Calculated properties

Calculations on MgCd$_2$Zn$_3$S$_6$ (space group P3m1) (P3m1 ordering, 21% unlike pairs) with HSE06 yield an energy measured from that of the P3m1 ordering with an unlike-pair fraction of 14% of 0.340 meV per atom.